Simulation summary

[r2SCAN on r2SCAN+rVV10 geometries] hydroxyl-covered wurtzite-type ZnO(0001) bearing 5.6 bridge-bonded OH groups per square nanometer, Cl atom (in ClHOSn; bonded to Sn) of the adsorbed product of the step O-SnCl3* + H2O → O-SnCl2(OH)* + HCl (earlier: SnCl4 binds at O-H and loses Cl as HCl), areal coverage of 0.92 per square nanometer (remark: the slab has an unscreened polarization field; the product may have lower forms; less sure, as electrons probably drifted into a level that the hole pulls down): Bader charge of Cl (with the core hole, counting its charge) = 0.12 e, adsorbate's gain of Bader electrons with the core hole (which overstates the charge transfer) = 0.33
[r2SCAN on r2SCAN+rVV10 geometries] hydroxylated α-Al2O3(0001) (5.1 terminal OH/nm², 5.1 bridging OH/nm²), Cl atom (bonded to Hf; accepting an H bond from O; one of 2 alike) of intact adsorbed HfCl4, areal coverage of 0.73 per square nanometer (remark: a bond of the surface opens): Bader charge of Cl (ground state) = -0.67 e, Bader charge of Cl (with the core hole, counting its charge) = 0.05 e, adsorbate's gain of Bader electrons with the core hole (which overstates the charge transfer) = 0.13, range of the initial-state Cl 2p3/2 shifts over the like atoms (highest less lowest) = 0.09 eV
[r2SCAN on r2SCAN+rVV10 geometries] am-HfO2 with a surface OH concentration of 6.7 per nm², Cl atom (bonded to Si, and to Hf of the surface; one of 2 alike) of intact adsorbed SiMeCl3, areal coverage of 0.84 per square nanometer (remark: one small patch, and a learned potential made the glass; at best metastable, as a reacted form is lower; a bond of the surface opens): Bader charge of Cl (ground state) = -0.74 e, Bader charge of Cl (with the core hole, counting its charge) = 0.00 e, adsorbate's gain of Bader electrons with the core hole (which overstates the charge transfer) = 0.17
[r2SCAN on r2SCAN+rVV10 geometries] Si(100)-(2×1), with one Cl on each dimer atom, surface Cl atom (bonded to Ti of the adsorbate; 0.8 Å below the adsorbate-free surface's top heavy atom) beside reacted Ti(OMe)4 (turned into C4H12ClO4Ti (with Cl from the slab, on Si)), coverage 0.85 per nm² (remark: other products may be lower): Bader charge of Cl (ground state) = -0.67 e, Bader charge of Cl (with the core hole, counting its charge) = -0.03 e
[r2SCAN on r2SCAN+rVV10 geometries] β-Si3N4(0001) slab terminated by 6.0 NH2 and 6.0 NH per square nanometer of surface, Cl atom (in Cl2H3N2Si; bonded to Si; one of 2 alike) of the adsorbed product of the step N-SiCl3* + N2H4 → N-SiCl2(NHNH2)* + HCl (earlier: SiCl4 binds at N-H and loses Cl as HCl), areal coverage of 0.67 per square nanometer (remark: the product may have lower forms): Bader charge of Cl (ground state) = -0.78 e, Bader charge of Cl (with the core hole, counting its charge) = 0.01 e, adsorbate's gain of Bader electrons with the core hole (which overstates the charge transfer) = 0.13, range of the initial-state Cl 2p3/2 shifts over the like atoms (highest less lowest) = 0.15 eV
[r2SCAN on r2SCAN+rVV10 geometries] bare TiN(100), Cl atom (bonded to Ti of the surface) of reacted SiH3Cl (split into SiH3 (on N and Ti) and Cl (on Ti)), coverage 0.86 per nm² (remark: other products may be lower): Bader charge of Cl (ground state) = -0.73 e, Bader charge of Cl (with the core hole, counting its charge) = -0.04 e, adsorbate's gain of Bader electrons with the core hole (which overstates the charge transfer) = 0.36
[r2SCAN on r2SCAN+rVV10 geometries] bare hexagonal La2O3(0001), Cl atom (bonded to 2 La of the surface) of reacted Si2Cl6 (split into Cl4Si2 (on La and O) and 2 × Cl (on La)), coverage 0.83 per nm² (remark: other products may be lower): Bader charge of Cl (ground state) = -0.78 e
[r²SCAN] added chlorine atom in amorphous Ta50C25N25, in one cell, at the highest saddle of the easiest endless path, with nearby atoms Ta 2.44, Ta 2.48, C 2.49, Ta 2.51, Ta 2.62, N 2.70, C 2.76, N 2.77, C 2.79, Ta 2.83, Ta 3.00 Å away (remark: a learned potential made the glass): Bader charge of Cl = -0.73 e, rough partial volume of Cl = 17.7 Å³, largest displacement of a host atom (one of C) = 1.30 Å
[r2SCAN on r2SCAN+rVV10 geometries] bare Ru(0001), Cl atom (bonded to Si, and to Ru of the surface; one of 2 alike) of intact adsorbed SiMe2Cl2, coverage 0.99 per nm² (remark: at best metastable, as a reacted form is lower): Bader charge of Cl (ground state) = -0.74 e, Bader charge of Cl (with the core hole, counting its charge) = -0.14 e, adsorbate's gain of Bader electrons with the core hole (which overstates the charge transfer) = 0.43
[r²SCAN] zincblende cadmium telluride, (Cl_Te–H_i) defect complex, charge 0, atom: Cl with 3 Cd at 2.62 to 3.22 Å, part of the defect: Bader charge of Cl (ground state) = -0.69 e
[r2SCAN on r2SCAN+rVV10 geometries] AlN(0001) slab with a mixed top termination of 75% Al–OH and 25% Al–H2O, Cl atom (bonded to B; accepting 2 H bonds from O; one of 3 alike) of intact adsorbed BCl3, areal coverage of 1.00 per square nanometer (remark: the slab has an unscreened polarization field; the surface is metastable, as it has a lower form; a bond of the surface opens): Bader charge of Cl (ground state) = -0.70 e, Bader charge of Cl (with the core hole, counting its charge) = 0.03 e, adsorbate's gain of Bader electrons with the core hole (which overstates the charge transfer) = 0.17, range of the initial-state Cl 2p3/2 shifts over the like atoms (highest less lowest) = 0.16 eV